Computed values

r2SCAN meta-GGA gives hafnium germanate (space group P-4m2) (remark: doubtful: it includes the strain energy of another functional's geometry) an E_f of -2.6 eV per atom. DFT (PBE) gives HfTaO4 (space group R-3m) an average volume per atom of 11 A^3/atom. PET-OMat-S (machine-learned potential) predicts that Mg6S4TeSe (space group P3) has an average volume per atom of 25 A^3/atom. SevenNet-l3i5+D3(BJ) (machine-learned potential) predicts that GaBNP (space group R3m) has an E_f of -0.4 eV per atom. RPBE predicts that Ba2Sn (space group Pnma) has an average volume per atom of 46 A^3/atom. DFT (PBEsol) predicts that Pd6Ge2Si (space group P-6) has a density of electronic states g(E) within roughly 0.2 eV on either side of the Fermi level of 0.210 states/eV per atom. DFT (PBE) gives Y2TaNbO8 (space group C222) (+1.2% uniaxial strain along [001]) (remark: doubtful) an orientationally averaged effective hole mass (harmonic average) of 2.917 mₑ. DFT-LDA gives CuIn (space group P4/mmm) (started as Cmmm) (remark: doubtful) a ⟨v_F⟩ of 10.78 10⁵ m/s. HSE06@PBE predicts that lithium metaaluminate (space group P3m1) has a calculated smallest direct gap of 3.705 eV. SCAN predicts that Nb3Cr3C4 (space group P4mm) (at 2.5 GPa) has a density of electronic states g(E) within roughly 0.2 eV on either side of the Fermi level of 0.482 states/eV per atom, a near-E_F spin polarization of 28.70 % and a maximum local spin moment of 3.152 μ_B. PET-OMAD-S (machine-learned potential) gives MgZnSn2O6 (space group R3) (at 6 GPa) an average volume per atom of 11 A^3/atom. DFT (PBEsol) predicts that IrPtAl2 (space group P4/mmm) has a mass per unit volume of 13.21 g/cm^3, an average nearest-neighbor distance ⟨d_NN⟩ of 2.620 Å, an a-axis lattice constant of 3.106 Å, a unit cell dimension c of 5.747 Å and a ⟨d⟩ from the Ir site to its 8 NNs of 2.616 Å. DFT-LDA gives BaPbSn2O6 (space group P4/mmm) (remark: doubtful) an orientationally averaged effective hole mass (harmonic average) of 1.432 mₑ. r²SCAN0 predicts that YSc2AlN4 (space group Cccm) has a calculated band gap E_g of 2.5 eV. DFT (PBEsol) gives PbZnSe2 (space group P-6m2) (remark: doubtful: the gap is so narrow that the bands may be inverted) a conduction-band effective mass of 0.11 mₑ. r2SCAN meta-GGA gives AgNO2 (space group Imm2) a lowest zone-centre optic mode frequency (negative when imaginary) of 37.23 cm⁻¹. GW (G0W0@PBE) gives O3-NaCoO2 (space group R-3m) (at 5 GPa) a calculated smallest direct gap of 1.939 eV. rigid-ion Morse (force field) gives Ba2TiSnO6 (space group P4/mmm) (+0.75% uniaxial strain along [100]) an elastic strain energy of 0.408 meV atom⁻¹ and an axial stress under uniaxial loading (tensile positive) of 1.289 GPa. AM05 gives CdZnS2 (space group P3m1) (-1.2% biaxial strain in the (0001) plane) an average volume per atom of 22 A^3/atom. rev-vdW-DF2 predicts that SrFeCO2 (space group P4/mmm) has a net magnetic moment μ of 0.3 μ_B/atom. PET-OMat-S (machine-learned potential) predicts that Li2TaAsO6 (space group P4/m) (remark: without LO-TO splitting) has a highest-frequency Γ mode without LO–TO splitting of 853 cm⁻¹. PBE+U gives Pb2CoV2O8 (space group P21/m) an average volume per atom of 16 A^3/atom. DFT (PBEsol) gives GeSi7 (space group R3m) a conduction-band effective mass of 0.26 mₑ. DFT (PBE) predicts that Zr2CN (space group P3m1) has a density of electronic states g(E) within roughly 0.4 eV on either side of the Fermi level of 0.254 states/eV per atom. MACE-MPA-0 (machine-learned potential) predicts that In2CS (space group P3m1) (+1% biaxial strain in the (0001) plane) has an average volume per atom of 21 A^3/atom. PET-OMat-S (machine-learned potential) gives Ru2PtNi (space group P-6m2) an average volume per atom of 14 A^3/atom. DFT (PBEsol) predicts that Ba3TaTi2O9 (space group Cmmm) (-1% uniaxial strain along [001]) has an average volume per atom of 13 A^3/atom. r²SCAN+rVV10 gives ruthenium tetraoxide (space group C2/c) (at 8 GPa) an average volume per atom of 12 A^3/atom. DFT (PBEsol) predicts that W2MoO9 (space group P-3m1) (remark: doubtful: the gap is so narrow that the bands may be inverted) has an orientationally averaged effective hole mass (harmonic average) of 1.681 mₑ. PET-OMat-S (machine-learned potential) predicts that BaSc2SnO6 (space group R32) has an average volume per atom of 14 A^3/atom. DFT (PBE) gives CdGe2SiTe5 (space group P3m1) (-2.4% biaxial strain in the (0001) plane, other dimensions held) a density of electronic states g(E) within roughly 0.2 eV on either side of the Fermi level of 0.546 states/eV per atom. HSE06@PBE predicts that BeZnSeTe (space group Pmm2) has a calculated smallest direct gap of 2.170 eV.